Calculations on MgHg3SeTe3 (space group R3m) (+1.6% biaxial strain in the (0001) plane) with LDA yield a strain energy per atom of 4.080 meV per atom and a mean biaxial stress (tension positive) of 1.244 GPa. Calculations on K2BaMo2O8 (space group R-3m, No. 166) (+2% uniaxial strain along [1-100]) with PBEsol yield a strain energy per atom of 0.734 meV per atom and a uniaxial stress σ (positive in tension) of 0.699 GPa. Calculations on Cu3PSe4 (space group P-43m, No. 215) (+0.5% biaxial strain in the (001) plane) with SevenNet-l3i5 (machine-learned potential) yield a strain energy per atom of 0.166 meV per atom and a mean biaxial stress (tension positive) of 0.250 GPa. With PET-MAD-S 1.6 (machine-learned potential), we obtain for B20 PdAl (-1% biaxial strain in the (001) plane) a strain energy per atom of 2.389 meV per atom and a mean biaxial stress (tension positive) of -2.687 GPa. Calculations on CsKZrF6 (space group P312, No. 149) (-1.5% biaxial strain in the (10-10) plane) with PBEsol yield a strain energy per atom of 0.669 meV per atom and a mean biaxial stress (tension positive) of -0.312 GPa. Calculations on TaMo6 (space group R-3m, No. 166) (+2% biaxial strain in the (0001) plane) with EAM (force field) yield a strain energy per atom of 16.48 meV per atom and a mean biaxial stress (tension positive) of 8.211 GPa. Calculations on La3Bi6SbAs2 (space group C2/m) (-1% biaxial strain in the (010) plane) with PET-OMat-S (machine-learned potential) (remark: doubtful: it relaxed to a cell whose proportions differ from the given one's by over 8%) yield a strain energy per atom of 2.102 meV per atom and a mean biaxial stress (tension positive) of -1.166 GPa. With rev-vdW-DF2, we obtain for 2H-SnS2 (space group P-3m1, No. 164) (+1.6% uniaxial strain along [11-20]) a strain energy per atom of 1.852 meV per atom and a uniaxial stress σ (positive in tension) of 1.637 GPa. With r2SCAN+D3(BJ), we obtain for CdHg3O4 (space group Pm, No. 6) (-1% biaxial strain in the (010) plane) a strain energy per atom of 1.654 meV per atom and a mean biaxial stress (tension positive) of -1.793 GPa. Calculations on CuPN2 (space group I-42d) (-0.8% biaxial strain in the (110) plane) with LDA yield a strain energy per atom of 1.747 meV per atom and a mean biaxial stress (tension positive) of -3.792 GPa. With PBEsol, we obtain for K2SeI4 (space group I4/mmm) (+3.38% shear strain between [001] and [110]) a strain energy per atom of 0.594 meV per atom and a shearing stress (τ) of 0.136 GPa. Calculations on SrSnO3 (space group Imma, No. 74) (+2.25% shear strain between [001] and [100]) with MS-B86bl yield a strain energy per atom of 1.264 meV per atom and a shearing stress (τ) of 1.279 GPa. Calculations on RbMgH2F (space group P4/mmm) (+1.5% uniaxial strain along [110]) with r2SCAN yield a strain energy per atom of 0.798 meV per atom and a uniaxial stress σ (positive in tension) of 1.233 GPa. With r2SCAN, we obtain for GaAl3N4 (space group R-3m, No. 166) (-0.75% uniaxial strain along [1-100]) a strain energy per atom of 0.861 meV per atom and a uniaxial stress σ (positive in tension) of -4.149 GPa. Calculations on ScGaAl2N4 (space group Cmmm, No. 65) (+1.5% uniaxial strain along [100], other dimensions held) with r2SCAN yield a strain energy per atom of 3.222 meV per atom and a uniaxial stress σ (positive in tension) of 7.212 GPa. Calculations on InS (space group Pnnm, No. 58) (+1.6% biaxial strain in the (001) plane) with PET-MAD-S 1.6+D3(BJ) (machine-learned potential) yield a strain energy per atom of 3.718 meV per atom and a mean biaxial stress (tension positive) of 1.502 GPa.